CoIn6Sn2 (P-62m)
functional: r2SCAN
ħω_p: 3.98 eV
v_F,rms: 6.32 ×10⁵ m/s
resistivity–mean free path product (ρλ): 21.7 ×10⁻¹⁶ Ω m²
smallest principal plasma frequency: 3.65 eV
maximum plasma frequency: 4.57 eV
ρλ along the most favorable axis: 17.8 ×10⁻¹⁶ Ω m²